First-principles data

Formula  Case  Theory  Remark  Polarization switching barrier [meV per 5-atom cell]
monolayer In2Te3 in the α-In2Se3 structure  fixed-lattice uniform reversal  r2SCAN+rVV10  not checked against measurements  51.25